DFT results

crystal; system; functional; remark; average inclination of the tails to the substrate normal [°]
unmodified copper (111); ordered monolayer of the alcohol C12H26O (R-OH → RO* + ½ H2, R = dodecyl), 5.21 molecules/nm², 2 per cell; rev-vdW-DF2; "this kind of calculation missed its lab check; such tilts were far too large"; 27
clean alpha-Al2O3 (0001); ordered monolayer of the alcohol C4H10O (R-OH → RO* + H*, R = butyl, H* on a surface anion), 3.41 molecules/nm², 2 per cell; rev-vdW-DF2; "this kind of calculation missed its lab check; such tilts were far too large; protons moved, so the layer isn't quite the equation's product; a surface atom has sunk, which raises the work function, and another form may be as low"; 70.5